Simulation summary

compound & symmetry & functional & result \\
\hline
ScCu & Cmcm, no. 63 & DFT-r2SCAN & formation enthalpy -0.2 eV per atom \\
TiNb2B2 & P4/mbm, no. 127 & DFT-r2SCAN & CIELAB lightness L* 79; color coordinate a* 0.00; b* coordinate in CIELAB colour space 5; CIELAB chroma C* 5 \\
YScMg2 & P4/mmm, no. 123 & DFT-r2SCAN & n(Y 4d) per atom summed over filled states 2.5; DOS-weighted average of E − E_F over occupied Y 4d states -1.07 eV; n(Sc 3d) per atom summed over filled states 2.0; DOS-weighted average of E − E_F over occupied Sc 3d states -0.86 eV \\
C13H17ClN2O3S & P-1, no. 2 & r²SCAN+rVV10 & effective mass of holes at 2° to the b-axis 5.1 m0 \\
Y3CrPt12 & P4/mmm, no. 123 & DFT-r2SCAN & n(Y 4d) per atom summed over filled states 2.2; DOS-weighted average of E − E_F over occupied Y 4d states -3.45 eV; n(Cr 3d) per atom summed over filled states 4.8; DOS-weighted average of E − E_F over occupied Cr 3d states -2.05 eV; n(Pt 5d) per atom summed over filled states 9.0; DOS-weighted average of E − E_F over occupied Pt 5d states -3.17 eV \\
C14H13IN2O3 & P-1 & r²SCAN + spin-orbit coupling & VB spin splitting 0.00 meV; spin-splitting coefficient α_VB 0.00 eV Å; magnitude of the conduction-band spin splitting 0.00 meV; conduction-band spin-splitting coefficient α 0.00 eV Å \\
MnVF6 & P-1, no. 2 & r²SCAN+U & mean Mn Bader volume 9.7 Å³; mean V Bader volume 6.5 Å³; mean F Bader volume 14.8 Å³ \\
SrPtGeO6 & P-31c & DFT-r2SCAN & in-plane (ab) electron effective mass 8.5 m0 \\